DFT results

zinc-blende SiGe, Ge vacancy, an ordered alloy, charge -2, spin 1, about D2d symmetry by DD-PBE0 on HSE06 geometries (remark: a lower, rearranged state exists; the state is in doubt) → net unpaired spin on all germanium atoms combined 0.68 electrons, net unpaired spin on all silicon atoms combined 1.32 electrons